Calculated properties

molybdenum(IV) telluride (P6<sub>3</sub>mc), sheet, layer count 1 by DFT-r2SCAN -> VBM depth below vacuum 5.05 eV; vs experiment: MoTe2 (P63/mmc): ionisation energy 4.9 eV ((0001) face, photoemission)
ThCl4 (I41/a), (100) surface, 6.4 Å film by DFT-PBEsol (remark: doubtful: the cells may differ in a second way, such as a distortion that only some of them made, so their differences needn't come from the stated change) -> VBM depth below vacuum 8.14 eV
CaOCl, sheet by HISS -> VBM depth below vacuum 9.20 eV
LaCsTe<sub>2</sub>(11-20) (R-3m), thickness t = 14.1 Å by HSEsol -> VBM depth below vacuum 4.64 eV
Cd<sub>5</sub>S<sub>2</sub>Se<sub>3</sub>(1 0 0) (Imm2), thickness t = 6.3 Å by BEEF-vdW -> VBM depth below vacuum 5.98 eV
SiGe(0 0 1) (P4<sub>1</sub>22), 4.2 Å thick hydrogen-passivated film by DFT-PBEsol -> VBM depth below vacuum 5.47 eV
Hg<sub>4</sub>BeTe<sub>5</sub>, (010) film, ≈9-Å-thick layer with the outermost Te substituted by Se, indices in the ordered crystal's lattice basis by WC -> VBM depth below vacuum 5.23 eV
In<sub>4</sub>P<sub>2</sub>AsSb(11-20) (P3m1), thickness t = 10.7 Å by DFT-HSE06 -> VBM depth below vacuum 5.16 eV